When AsSb5 (space group Cm) ((001)-plane biaxial strain: -1.6%) is calculated with HSE06+D3(BJ) (remark: doubtful), the computed band gap is 0.27 eV.